Computed values

| Formula | Case | Method | Remark | Segregation energy from a substitutional site in bulk RhAl (negative if bound) [eV] |
|---|---|---|---|---|
| W_Rh at the Σ5 (310)[001] STGB of CsCl-type RhAl | Rh substitutional site, 2.1 Å off the boundary plane, 1 solute/0.84 nm² | r²SCAN | not checked against measurements | 0.20 |